Simulation summary

formula, symmetry, case, theory, isotropic Eliashberg Tc [K]
La3RhSe2, C2/m, spin-orbit: if heavy, isotropic Eliashberg theory in r2SCAN, 0.3